Ag2TlGaO4 [P-3m1] by DFT-HSE06 (remark: without LO-TO splitting) → highest-frequency Γ mode without LO–TO splitting 655 cm^-1
monoclinic Mg4STe3 [Cm, #8] by evGW0@r2SCAN → calculated bandgap 3.40 eV
orthorhombic Ga3HfRh6Zr2 [Immm, #71] by DFT-PBEsol → DOS within ~0.4 eV of EF 0.306 states/eV per atom
InBNAs [Amm2] by r2SCAN+D3(BJ) → mh* (harmonic average over directions) 0.252 mₑ
rhombohedral KRhS2 [R-3m, #166] by DFT-PBEsol → mean atomic volume 23.1 Å³/atom
tetragonal Au2Be [I4/mmm, #139] by AM05 → DOS within ~0.2 eV of EF 0.247 states/eV per atom, Fermi velocity averaged over the Fermi surface 11.35 10⁵ m/s, Drude plasma energy ħω_p averaged over directions 8.611 eV, intraband plasma frequency ωp (E ∥ ab) 8.522 eV, unscreened plasma frequency along c 8.787 eV, direction-averaged ρλ 8.447 10⁻¹⁶ Ω m²
trigonal S3Se2TeZr3 [P3m1, #156], -1.6% biaxial strain in the (0001) plane by r2SCAN+D3(BJ)+SOC → mean atomic volume 24.3 Å³/atom
triclinic O12Sc2WY4 [P1, #1] by r2SCAN+rVV10 → mean atomic volume 12.7 Å³/atom
monoclinic Ge2STe3 [Cm, #8] by HISS → calculated bandgap 0.88 eV
monoclinic Ag3AlGa2O6 [C2/m, #12] by MACE-MPA-0 (machine-learned potential) → compression modulus 144 GPa
trigonal Al3NPSb [P3m1, #156] by DFT (LDA) → calculated bandgap 0.00 eV
cubic Ba2O6ScSn [Fm-3m, #225] by DFT-PBEsol (remark: without LO-TO splitting) → highest-frequency Γ mode without LO–TO splitting 711 cm^-1